[HSE06 + spin-orbit coupling] AgZnAsO4 (I-4), electrons: thermoelectric power at 900 K and a carrier density of 1e+18 cm⁻³ = -510 μV K⁻¹, thermoelectric power at 900 K and a carrier density of 1e+19 cm⁻³ = -314 μV K⁻¹, thermoelectric power at 900 K and a carrier density of 1e+20 cm⁻³ = -137 μV K⁻¹
[r²SCAN + spin-orbit coupling] ordered AgInSe0.5S1.5 (#5), electrons in the conduction band (remark: The undoped crystal's own electrons and holes change the coefficient by 10 μV/K or more up to 10¹⁸ per cm³ at 900 K, and the second set's often at heavier doping and lower temperature too. Those values hang on the gap, and on giving electrons and holes the same relaxation time. r2SCAN usually makes a gap too narrow. HSE06 gives these bands a gap of 1.36 eV): thermoelectric power at 900 K and a carrier density of 1e+18 cm⁻³ = -355 μV K⁻¹, thermoelectric power at 900 K and a carrier density of 1e+19 cm⁻³ = -198 μV K⁻¹, thermoelectric power at 900 K and a carrier density of 1e+20 cm⁻³ = -74 μV K⁻¹
[HSE06 + spin-orbit coupling] Mo2Sr3N6 (#44), electrons in the conduction band: thermoelectric power at 900 K and a carrier density of 1e+18 cm⁻³ = -646 μV K⁻¹, thermoelectric power at 900 K and a carrier density of 1e+19 cm⁻³ = -448 μV K⁻¹, thermoelectric power at 900 K and a carrier density of 1e+20 cm⁻³ = -254 μV K⁻¹, thermoelectric power at 900 K and a carrier density of 1e+21 cm⁻³ = -85 μV K⁻¹
[HSE06 + spin-orbit coupling] Al2GaScO6 (#15), electrons in the conduction band: thermoelectric power at 900 K and a carrier density of 1e+18 cm⁻³ = -538 μV K⁻¹, thermoelectric power at 900 K and a carrier density of 1e+19 cm⁻³ = -343 μV K⁻¹, thermoelectric power at 900 K and a carrier density of 1e+20 cm⁻³ = -168 μV K⁻¹, thermoelectric power at 900 K and a carrier density of 1e+21 cm⁻³ = -81 μV K⁻¹
[HSE06 + spin-orbit coupling] Pt2Sr3O6 (#15), electrons in the conduction band (remark: The electrons are so heavy that they may hop rather than move in bands, which the calculation assumes): thermoelectric power at 900 K and a carrier density of 1e+18 cm⁻³ = -817 μV K⁻¹, thermoelectric power at 900 K and a carrier density of 1e+19 cm⁻³ = -618 μV K⁻¹, thermoelectric power at 900 K and a carrier density of 1e+20 cm⁻³ = -420 μV K⁻¹, thermoelectric power at 900 K and a carrier density of 1e+21 cm⁻³ = -219 μV K⁻¹
[r²SCAN + spin-orbit coupling] SnTeSe4 (C2/m), holes (remark: The undoped crystal's own electrons and holes change the coefficient by 10 μV/K or more up to 10¹⁸ per cm³ at 300 K, up to 10¹⁹ at 600 K and up to 10²⁰ at 900 K, and the second set's often at heavier doping and lower temperature too. Those values, of which some even have their sign reversed, hang on the gap, and on giving electrons and holes the same relaxation time. r2SCAN usually makes a gap too narrow. HSE06 gives these bands a gap of 0.47 eV): thermoelectric power at 900 K and a carrier density of 1e+18 cm⁻³ = -35 μV K⁻¹, thermoelectric power at 900 K and a carrier density of 1e+19 cm⁻³ = 3 μV K⁻¹, thermoelectric power at 900 K and a carrier density of 1e+20 cm⁻³ = 211 μV K⁻¹, thermoelectric power at 900 K and a carrier density of 1e+21 cm⁻³ = 128 μV K⁻¹
[r²SCAN + spin-orbit coupling] BeCdSe2 (#8), p-type transport: thermoelectric power at 900 K and a carrier density of 1e+18 cm⁻³ = 645 μV K⁻¹, thermoelectric power at 900 K and a carrier density of 1e+19 cm⁻³ = 447 μV K⁻¹, thermoelectric power at 900 K and a carrier density of 1e+20 cm⁻³ = 257 μV K⁻¹, thermoelectric power at 900 K and a carrier density of 1e+21 cm⁻³ = 103 μV K⁻¹
[r²SCAN+U + spin-orbit coupling] 2H-NiBaO3 (#194), p-type transport: thermoelectric power at 900 K and a carrier density of 1e+18 cm⁻³ = 886 μV K⁻¹, thermoelectric power at 900 K and a carrier density of 1e+19 cm⁻³ = 688 μV K⁻¹, thermoelectric power at 900 K and a carrier density of 1e+20 cm⁻³ = 489 μV K⁻¹, thermoelectric power at 900 K and a carrier density of 1e+21 cm⁻³ = 293 μV K⁻¹